compound, symmetry, system, method, remark, result
K3MoF6 (potassium hexafluoromolybdate(III)), Fm-3m, -, DFT (PBE), -, largest spin moment on one atom 2.454 μB
HfZrNbN3, P-3m1, -, DFT (PBE), -, volume 11.5 Å³/atom
Zn2Ge2AsP3, C2, at a pressure of 3 GPa, DFT (PBE), -, hole mass (harmonic mean over directions) 0.180 m_e
In2SeS, R3m, +1.12% shear deformation between [1-100] and [0001], PBE+D3(BJ), without LO-TO splitting, top optical phonon 261 cm-1